First-principles data

At the MN12-L level, Cd₃Zn₃Se₂Te₄ (space group P3m1) shows a theoretical band gap Eg of 0.2 eV.
At the DFT-PBEsol level, NaAsTe2 (space group R-3m) shows a hole effective mass (harmonic mean over directions) of 0.364 m₀, a modulus of rigidity (Hill average) of 20.52 GPa, an E_VRH of 51.65 GPa, a C11 of 74.38 GPa and a C12 of 19.73 GPa.
At the hybrid DFT (HSE06) level, cadmium zinc telluride (Cd₂ZnTe₃) (space group P3m1) ((0001) biaxial strain, ε = +1%) shows a theoretical smallest direct gap of 1.534 eV, a strain energy per atom of 1.573 meV/atom and a mean in-plane normal stress in the tension-positive convention of 0.750 GPa.
At the DFT-PBEsol level, strontium palladium phosphide (SrPdP) (space group I4₁md) (-1.5% [100] uniaxial strain) shows a theoretical band gap Eg of 0.0 eV.
At the DFT (r2SCAN) level, lithium lutetium ruthenium hydride (LiLuRuH₆) (space group F4̄3m) shows a ρ of 6.314 g/cm3, a mean nearest-neighbour (NN) spacing of 1.838 Å, a unit-cell parameter a of 6.724 Å and an average Li-site bond length (12 nearest neighbors) of 2.377 Å.
According to DFT (LDA), Sn₃Ge₂CPb₂ (space group R3m) has a theoretical band gap Eg of 0.0 eV.
At the LAK level, lithium zinc arsenide (LiZnAs) (space group R3̄m) (remark: doubtful: it includes the strain energy of another functional's geometry) shows an E_f of -0.5 eV atom⁻¹.
According to HSE06+D3(BJ), GeSSe (space group P3m1) (remark: doubtful) has a theoretical smallest direct gap of 1.039 eV.